Simulation summary

crystal	space group	system	method	remark	cell spin magnetic moment [μB]	highest spin moment of any atom [μB]
α-AlF3	R-3c	neutral F vacancy, 32-atom cell	WC	-	1	0.310
LiVF3	R3c	Ti substituting for V, 12.5% Ti	PBEsol	-	23	2.697
trigonal ordered W0.75Mo0.25STe	P3m1, trigonal	Mo_{i}× center, 36-atom supercell	r2SCAN	-	0.061	0.012
triclinic ordered MgSn0.25Ge0.25Si0.5N2	P1, triclinic	Sb_{Si} center (site 1 of 2), 1 of 4 replaced	LAK	-	1	0.247
Al4GeO8	C2/m	neutral Al vacancy (4-fold site), 26-atom cell	mBJ	-	3	0.789
PbCl2-type BaCl2	-	V_{Cl}× center (12-fold site), 24-atom supercell	PBEsol	-	1	0.038
cubic BaSnO3	-	V_{Sn}× center, 40-atom supercell	SCAN	doubtful: the moment doesn't fit the electron count, so bands are partly filled on this k-mesh	3.333	0.309
trigonal Ga2AlP2As	P3m1, trigonal	C_{As} center, 1 of 4 replaced	PBEsol+D3	doubtful	0.000	0.000
GaN	-	V_{Ga}× center, 36-atom supercell	r2SCAN	-	3	0.519
2H-WSe2	P63/mmc, hexagonal	Br_{Se} center, biaxial ε∥ = +1% on (0001), 6.25% Br	PBE+D3(BJ)	doubtful	0.102	0.024
trigonal ordered Mg0.5Zn0.5O	P3m1, trigonal	Al_{Mg} center (site 2 of 3), 16.7% Al-doped	PBEsol	doubtful	0.157	0.024
AlAs	-	V_{Al}× center, 32-atom supercell	PBEsol+D3(BJ)	doubtful: the moment doesn't fit the electron count, so bands are partly filled on this k-mesh	1.667	0.308